PBEsol gives a neutral K monovacancy in tetragonal CsKS (#129) (24 atoms per supercell) (remark: doubtful: the moment doesn't fit the electron count, so bands are partly filled on this k-mesh) a net spin magnetisation per cell of 0.872 μ_B and a largest local magnetic moment (spin contribution) of 0.126 μ_B.
r2SCAN gives a Zr atom occupying a Mo lattice site in monoclinic SrMoO$_4$ (strontium molybdate) (#15) (site fraction 1/4) a net spin magnetisation per cell of 2 μ_B and a largest local magnetic moment (spin contribution) of 0.621 μ_B.
r2SCAN predicts that Ga substituting for Ti in Ba3HfTi2O9 (P-3m1) (1 in 6) (remark: doubtful) has a net spin magnetisation per cell of 1 μ_B.
LDA predicts that an Ir atom occupying a W lattice site in tetragonal barium tungstate (site fraction 1/4) has a net spin magnetisation per cell of 1 μ_B and a largest local magnetic moment (spin contribution) of 0.424 μ_B.
r2SCAN+rVV10 predicts that a N atom occupying a P lattice site in triclinic LiMnPO$_5$ (#2) (site fraction 1/4) has a net spin magnetisation per cell of 0.000 μ_B and a largest local magnetic moment (spin contribution) of 2.403 μ_B.
LDA gives a neutral Mg antisite on the Sn site in orthorhombic MgZnSnO$_4$ (#74) (28 atoms per supercell) (remark: doubtful: the moment doesn't fit the electron count, so bands are partly filled on this k-mesh) a net spin magnetisation per cell of 0.983 μ_B and a largest local magnetic moment (spin contribution) of 0.141 μ_B.
r2SCAN+D3(BJ)-ATM gives a Si atom occupying a N lattice site (site 2 of 2) in monoclinic Y$_5$ScN$_6$ (#12) (site fraction 1/24) a net spin magnetisation per cell of 1 μ_B and a largest local magnetic moment (spin contribution) of 0.336 μ_B.
r2SCAN+rVV10 predicts that a Li atom occupying a Ca lattice site in monoclinic CaV$_2$O$_5$ (#11) (site fraction 1/4) (remark: doubtful) has a net spin magnetisation per cell of 0.009 μ_B and a largest local magnetic moment (spin contribution) of 0.760 μ_B.
WC predicts that a Zn atom occupying an Al lattice site in monoclinic BiAlB$_2$O$_6$ (#5) (site fraction 1/4) has a net spin magnetisation per cell of 1 μ_B and a largest local magnetic moment (spin contribution) of 0.251 μ_B.
HSE06 gives a Si atom occupying a Ge lattice site in tetragonal Mn$_2$FeGeN (#140) (site fraction 1/8) (remark: doubtful) a net spin magnetisation per cell of 60.48 μ_B.
optPBE-vdW predicts that a P atom occupying an O lattice site in hexagonal BaAlBO$_3$F$_2$ (#190) (site fraction 1/18) has a net spin magnetisation per cell of 1 μ_B and a largest local magnetic moment (spin contribution) of 0.347 μ_B.
MS2 gives a Cd atom occupying an Al lattice site (site 1 of 3) in rhombohedral InAl$_3$N$_4$ (#160) (site fraction 1/12) (remark: doubtful: the moment doesn't fit the electron count, so bands are partly filled on this k-mesh) a net spin magnetisation per cell of 0.848 μ_B and a largest local magnetic moment (spin contribution) of 0.178 μ_B.
OFR2 gives an Au atom occupying an Y lattice site (site 4 of 4) in rhombohedral Ba$_3$Y$_4$O$_9$ (#146) (doped with 25% gold) a net spin magnetisation per cell of 2 μ_B and a largest local magnetic moment (spin contribution) of 0.799 μ_B.
r2SCAN gives a neutral Co vacancy (site 2 of 2) in Co3C2Se2O10 (C2/m) (34-atom cell) a net spin magnetisation per cell of 17 μ_B and a largest local magnetic moment (spin contribution) of 2.930 μ_B.
r2SCAN+D3(BJ) predicts that a Cl atom occupying a S lattice site (site 1 of 2) in triclinic InPS$_2$Se$_2$ (#1) (site fraction 1/12) has a net spin magnetisation per cell of 1 μ_B and a largest local magnetic moment (spin contribution) of 0.239 μ_B.
N12 predicts that Se substituting for Br (next to 1 Li) in LiSnBr3 (P-1) (1 in 18) has a net spin magnetisation per cell of 1.002 μ_B and a largest local magnetic moment (spin contribution) of 0.240 μ_B.